Computed values

bcc Fe (Im-3m)
functional: PBE+D3
a-axis lattice constant: 2.807 Å
lab value: a = 2.87 Å (α)